Simulation summary

Within r2SCAN with HSE06 band edges, Bi on Mg's site in BiMg2O2(PO4) in Pnma (site 4c at 0.41 0.25 0.8, in the growth that favours it most) (remark: further charges may be stable) is found to have a defect formation energy at mid-gap of 0.77 eV.

The point defect F_O in Ca2ZrO4 in Pbam (lattice site 4h, frac. coords 0.14 0.81 0.5, in the growth limit where the defect forms most readily) was studied in r2SCAN with HSE06 band edges (remark: further charges may be stable), where its charge-state +1 formation energy (EF at the VB maximum) equals -3.77 eV and its charge-state 0 formation energy (EF at the VB maximum) equals 1.07 eV.

Within r2SCAN+rVV10, the (001) surface of MoTe2 in P21/m (ending in Te over Te and Mo) is found to have a γ_avg of 0.18 J m-2, an E_cleav of 22.7 meV/Å² and a mean tensile surface stress averaged over in-plane directions of 0.3 N/m.

a (110)-oriented lead diselenide surface in C2/m (top layer Se, then Pb, from the bulk band edges) was studied in DFT-HSE06, where its E_vac − E_VBM equals 5.49 eV.

a (001)-oriented α-yttrium pyrosilicate surface (top layer O, then O, O and Si) was studied in DFT-r2SCAN, where its E − E_VBM of occupied surface states equals 0.35 eV and its average surface stress (fxx + fyy)/2 (positive in tension) equals -0.2 N/m.

a (001)-oriented Sc4ZrO surface in C2/c (top layer half a plane of O, then Sc) was studied in DFT-r2SCAN, where its surface relaxation Δz of the outer O atoms (relative to the slab center, outward positive) equals -1.06 Å.

Within DFT-HSE06, the (001) surface of AgGaTe2 in I-42d (ending in half a plane of Te over AgGa, from the bulk band edges) is found to have an E_vac − E_VBM of 4.98 eV.

The point defect O_i in In6TeO12 in R-3 was studied in r2SCAN with HSE06 band edges, where its number of singly occupied orbitals in the +2 charge state equals 0.00, its number of singly occupied orbitals in the +1 charge state equals 1, its number of singly occupied orbitals in the 0 charge state equals 0.00 and its number of singly occupied orbitals in the -2 charge state equals 0.00.

a (100)-oriented Tm3Al2 surface in P42/mnm (top layer half a plane of Tm, then 2 Al) was studied in DFT-r2SCAN, where its work function equals 3.41 eV.

a (11-20)-oriented AuRuF6 surface in R-3 (top layer F, then F, F and AuRu) was studied in DFT-r2SCAN, where its surface energy γ equals 0.15 J m-2.

a (100)-oriented PrRhGe3 surface in I4mm (top layer PrRhGe3, then PrRhGe3) was studied in DFT-r2SCAN, where its work function equals 4.08 eV.

Within DFT-r2SCAN, a (101)-oriented FePd3 surface in I4/mmm (top layer Pd, then Fe) is found to have a work function of 4.22 eV.

a (001)-oriented Sc3ZrO6 surface in P21/m (top layer O, then ScO) was studied in DFT-r2SCAN, where its work function equals 3.14 eV.

Within DFT-r2SCAN, a (021)-oriented TiNbSn surface in Cmcm (top layer Sn, then Nb) is found to have a local moment on the titanium atoms nearest the surface of 0.83 μ_B.

The (10-14) surface of MgZnSeS in R3m (ending in Zn over SeS, from the bulk band edges) was studied in DFT-HSE06, where its E_vac − E_VBM equals 6.37 eV.

Within r2SCAN with HSE06 band edges, the point defect N_S in BiGa2S4 in P4/nnc is found to have a number of singly occupied orbitals in the +1 charge state of 0.00, a number of singly occupied orbitals in the 0 charge state of 1 and a number of singly occupied orbitals in the -1 charge state of 0.00.

The S_O–Li_i pair in monoclinic hafnia was studied in DFT-HSE06 (remark: a level of S_O–Li_i may be missing), where its μ_spin(q = +3) equals 0 μ_B and its μ_spin(q = +1) equals 0 μ_B.

Within r2SCAN with HSE06 band edges, the point defect Mg_Al in Al4SiO8 in C2/m (4i site at (0.24, 0, 0.64), under the growth conditions most favorable for the defect) (remark: further charges may be stable) is found to have a charge-state 0 formation energy (EF at the VB maximum) of 1.56 eV and a charge-state -1 formation energy (EF at the VB maximum) of 3.20 eV.

S vacancy in Cu2CdGeTeS3 in Cm (site 2a at 0.88 0 0.73, in the growth that favours it most) was studied in r2SCAN with HSE06 band edges (remark: further charges may be stable), where its charge-state 0 formation energy (EF at the VB maximum) equals 1.02 eV.

The point defect Cu_Hg in CuHg2GaS4 in I-4 (Wyckoff position 2b at (0, 0, 0.5), most favourable chemical potential limit for the defect) was studied in r2SCAN with HSE06 band edges, where its charge-state 0 formation energy (EF at the VB maximum) equals 0.72 eV and its charge-state -1 formation energy (EF at the VB maximum) equals 0.83 eV.

a (001)-oriented Tb3Si2S8I surface in C2/c (top layer Si, then S, from the bulk band edges) was studied in DFT-HSE06 (remark: 4f levels left out), where its EA equals 3.76 eV.

Within r2SCAN+rVV10 with HSE06 band edges, the point defect Sn_In in Mg2In2Se5 in P-3m1 (remark: further charges may be stable) is found to have a number of singly occupied orbitals in the +1 charge state of 0.00 and a number of singly occupied orbitals in the 0 charge state of 1.

The point defect C_O in BaSn2O2(OH)2 in P21/m (position 2e, fractional coordinates 0.79, 0.25, 0.71, with the crystal's decomposition phases as atomic reservoirs) was studied in r2SCAN+rVV10 with HSE06 band edges, where its charge-state +2 formation energy (EF at the VB maximum) equals 1.36 eV, its charge-state +1 formation energy (EF at the VB maximum) equals 2.05 eV, its charge-state 0 formation energy (EF at the VB maximum) equals 2.47 eV, its charge-state -1 formation energy (EF at the VB maximum) equals 5.21 eV and its charge-state -2 formation energy (EF at the VB maximum) equals 7.23 eV.

The (011) surface of SrCuO2(O2) in P-1 (ending in O over SrO) was studied in DFT-r2SCAN, where its E − E_VBM of occupied surface states equals 0.10 eV and its average surface stress (fxx + fyy)/2 (positive in tension) equals 0.0 N/m.